First-principles data

Q: What does r²SCAN give for the (110) fergusonite GdNbO4 surface (4.8 Å film)?
A: The max. atomic spin moment m_s is 6.892 μ_B.

Task: estimate the PBEsol result for a Hg atom occupying a Mg lattice site (Hg_Mg) in MgLa2Cu4Si3 in P-4m2, tetragonal (1 in 4).
Answer: energy of substitution 0.1 eV

Task: estimate the MACE-MPA-0 (machine-learned potential) result for the (10-10) UOs2 surface in P63/mmc, hexagonal (9.3 Å film).
Answer: surface formation energy 2.3 J m⁻²

Q: What does MS-B86bl give for a La atom occupying a Ta lattice site (La_Ta) (site 2 of 2) in monoclinic TaTe2 in C2/m, monoclinic (5.56% La) (remark: doubtful: the cells may differ in a second way, such as a distortion that only some of them made, so their differences needn't come from the stated change)?
A: The electronic density of states near the Fermi level (within about 0.4 eV) is 0.417 states/eV per atom.